With r2SCAN+rVV10, we obtain for EtOH adsorbed on amorphous Si3N4 with 4.3 NH2 and 4.3 NH per nm² (0.86 intact molecules per nm²) (remark: one small patch, and a learned potential made the glass; the surface is metastable, as it has a lower form) a shortest hydrogen bond donated by the adsorbate's O-H group, H···N distance of 1.92 Å and a largest O-H bond length change upon adsorption of 0.027 Å.

Calculations on SiH2(NMe2)2 adsorbed on α-cristobalite SiO2(101) with 2.4 OSiMe3 and 2.4 OH per nm² (coverage 0.61 per nm², intact) with r2SCAN+rVV10 (remark: distant slab atoms move, so it may depend on the cell's size; one of several forms of this termination) yield a shortest O-H···N hydrogen bond length, from surface H to acceptor N of 1.71 Å, a largest Si-N bond length change upon adsorption of 0.036 Å and a largest C-N bond length change upon adsorption of 0.022 Å.